First-principles data

Formula & Case & Theory & Remark & Result \\
\hline
amorphous ternary oxide containing indium and gallium in a mole ratio of 1 to 1 & In atom (bonded to 5 O; to 6 O without the defect; 2.54 Å from the defect) at an O vacancy (charge 0; the missing O was bonded to 3 In and 1 Ga; nearest metals Ga at 1.7 Å, In at 2.0 Å, In at 2.5 Å, In at 2.7 Å and In at 3.2 Å) & DFT-r2SCAN & such values missed their lab check, which had only other elements; a learned potential made the glass; it may ionize in a larger cell & ¹¹⁵In quadrupolar coupling constant C_Q -137 MHz; asymmetry parameter of the nuclear quadrupole interaction 0.29 \\
gaseous HCOOH & name: formic acid & binary-encounter-Bethe (BEB) theory on Hartree-Fock orbitals with an ωB97M-V threshold & not checked against measurements & electron energy at the peak of the ionisation cross section 98 eV \\
antipolar o-ZrO2 (Pbca) doped with 12.5 cat.% Sc and with F on 6.25% of the anion sites & stress-free, one quasi-random Zr28Sc4O60F4 cell & HSE06 on r2SCAN+rVV10 geometries & not checked against measurements & calculated E_g (counting any defect levels) 5.5 eV \\
In-substituted Al0.67Sc0.33N in the rocksalt structure (In cation-site fraction 4.17%) & stress-free, one quasi-random Al30Sc16In2N48 cell & DFT-r2SCAN & the same calculation in r2SCAN+rVV10 missed its lab check & total energy relative to the wurtzite structure 182.4 meV per formula unit \\
gaseous RuCl2Br⁻ & quintet, anion of: bromodichlororuthenium & ωB97X-D3(BJ) & - & center–ligand internuclear distance R(Ru–Cl) 2.338 Å; Ru–Br distance 2.477 Å; Br-Ru-Cl bond angle 120 degrees; Cl–Ru–Cl interatomic angle 121 degrees \\
the reaction RuCp2* + H* → Ru(Cp)* + CpH* on Ru(10-11) & - & harmonic transition-state theory on RPBE//rev-vdW-DF2 & the path may rise further; a lower path, on which other bonds change too, may exist; only an estimate, as no saddle converged & log₁₀(k_1/s⁻¹), forward step, per site with θ = 1 for each adsorbed reactant, T = 200 °C -3.2; log₁₀(k_1/s⁻¹), forward step, per site with θ = 1 for each adsorbed reactant, T = 300 °C -0.4; log₁₀(k_1/s⁻¹), forward step, per site with θ = 1 for each adsorbed reactant, T = 400 °C 1.6; log10 of the backward rate constant in site⁻¹ s⁻¹ at 300 °C and unit coverages -15.2 \\
reaction Sc(cyclo[CCHCHCHCH])(Cp)* → Sc(Cp)* + cyclo[CCHCHCHCH]* on Al/Sc-terminated Al3Sc(111) & - & RPBE//rev-vdW-DF2 & this method puts whole depositions too far uphill & reaction energy with each species adsorbed separately 0.36 eV \\
substrate-free MoS2 monolayer with sulfur vacancies on 1/16 of its top-face S sites and adsorbed XeF2 & coverage 0.72 per nm², intact & r2SCAN+rVV10 & at best metastable, as a reacted form is lower in r2SCAN+rVV10 & surface distortion energy 0.00 eV; ΔE_def of the adsorbate 0.00 eV; interaction energy between the deformed adsorbate and the deformed surface -0.33 eV; nonlocal vdW term of the adsorption energy -0.23 eV; adsorption ΔZPE 0.01 eV; harmonic wavenumber of the highest-frequency adsorbate mode 534 cm-1 \\
Si(100)-(2×1):H with one H per dimer atom & reaction Ru(C6H6)(chd) → Ru(C6H6)* + chd (Ru(C6H6)(chd) = (benzene)(1,3-cyclohexadiene)ruthenium), 1.18 nm² cell & HSE06-D3(BJ)//r2SCAN+rVV10 & r2SCAN+rVV10 missed its lab check on barriers; a lower path may exist; from a constrained structure, not a true saddle; the products lie above the transition state & barrier height measured from the adsorbed state 1.60 eV; apparent barrier (transition state vs. separated reactants) 0.89 eV \\
isolated system of one neutral copper atom and one neutral osmium atom & lowest electronic state found, classical scattering by the repulsive part of the potential, Os striking Cu at rest, by laboratory energy & scalar-relativistic r2SCAN & not checked against measurements & S_n(E = 399 eV) 632 eV Å²; S_n(E = 1198 eV) 1240 eV Å²; S_n(E = 3994 eV) 2400 eV Å²; S_n(E = 11981 eV) 4080 eV Å² \\
extra O atom at an interstitial site near the amorphous Al2O3/amorphous InGaZn4O7 interface & 2.5 Å into the amorphous InGaZn4O7 from interface 2, bonded to 3 In at charge 0, bonded to 3 In at charge -2, Fermi level at the VBM of amorphous InGaZn4O7, against O2 molecules & HISS & one site in one model; the defect moves or rebonds away from this site; not checked against measurements & E_f (q = 0) 0.63 eV \\
HCN adsorbate on the Si termination of TiSi(210) (axis convention b < c < a) & - & detailed balance with unit sticking on RPBE//rev-vdW-DF2 & the same calculation in rev-vdW-DF2 missed its lab check on binding energies & log10(k_des/s⁻¹) at 200 °C 7.5; log10(k_des/s⁻¹) at 300 °C 9.2; log10(k_des/s⁻¹) at 400 °C 10.4 \\
a regular Si-O bond near the interface of amorphous SiO2 on amorphous InGaZnO4 & 0.1 Å into the amorphous InGaZnO4 from interface 2, total charge 0, reaction: Si-O + H2 → Si-H + H-O & r2SCAN+rVV10 & one path at one site in one model; an end point may not be fully relaxed; the path dips below its end; the products have a lower arrangement; not checked against measurements & energy of the reaction-path end point relative to the neutral site and H2 at infinite separation 1.42 eV \\
amorphous SiO2 with 4.1 OH per nm² & reaction O-H* + SiH2I2 → O-SiHI2* + H2 (first ligand exchange), 1.45 nm² cell & transition-state theory on HSE06-D3(BJ)//r2SCAN+rVV10 with a ωB97M-V cluster correction & r2SCAN+rVV10 missed its lab check on barriers; a lower path may exist; one patch of a glass that a learned potential made & log10 of the rate constant (s⁻¹) for reaction from the adsorbed state at 300 °C -1.9; log10 of the rate constant (s⁻¹) for reaction from the adsorbed state at 400 °C 0.0 \\
N-Ga3 dangling bond near the polar GaN/Si3N4 interfaces & 0.8 Å into the GaN from interface 2, the N face, (000-1), of GaN against Si3N4, total charge 0, reaction: N-H + H′2 → N-H′ + HH′ & HISS & one path at one site in one model; an end point may not be fully relaxed; the path dips below its start; not checked against measurements & reaction energy (negative = exothermic) 0.00 eV \\
β-Si3N4(0001) slab carrying 6.0 OH and 6.0 NH surface groups per nm² & MoCl5 adsorbed, 1.50 nm² cell & rev-vdW-DF2//r2SCAN+rVV10 & not checked against measurements; includes a surface proton's move; the slab has a lower form & non-dissociative adsorption energy (negative if bound) -1.35 eV \\